Simulation summary

* Si monomer on Nb(100): r2SCAN+rVV10 shortest adatom–Nb bond length at the saddle point of the hop with the lowest activation energy 2.46 Å, vertical distance above the clean surface's outermost atom at the saddle of the minimum-barrier hop 1.05 Å, Bader charge at the transition state of the lowest-barrier hop -0.87 e, adatom spin moment magnitude (Hirshfeld) at the lowest-barrier hopping saddle point 0.00 μB